At the LDA on r2SCAN+rVV10 geometries level, a free-standing (100) slab of polar orthorhombic (Pca21) ZrO2 with 6 cation layers (top and bottom surfaces each with 2 adsorbed NH3 per 26 Å² cell, polar direction c) (remark: not checked against measurements; sensitive to the arrangement of H) shows an absolute difference in E_vac between the top and bottom surfaces of 0.00 eV. At the r2SCAN+rVV10 level, a free-standing (100) film of 6 cation layers cut from monoclinic (P21/c) HfO2 (with 1 HF taken up on each face per 27 Å² cell) (remark: not checked against measurements; sensitive to the arrangement of H) shows an absolute difference in E_vac between the top and bottom surfaces of 0.00 eV and a Δ(E_vac − E_VBM) relative to the bare film (bulk VBM, mean of the two faces) of 0.37 eV.